First-principles data

orthorhombic Sr2GeS4 (Fddd) | DFT-LDA | me* 0.63 m_0
LiNi2Si (Fm-3m), Ge substituting for Si, 1 in 8 | GGA-PBEsol | substitutional energy 0.63 eV